Simulation summary

With HSE06, we obtain for the (010) surface of Cd2HgTe3 (Cc) (6.9 Å film) an E_vac − E_VBM of 5.66 eV.
With rVV10, we obtain for Co2NiTe6 (No. 162) an E_form of -0.16 eV atom⁻¹.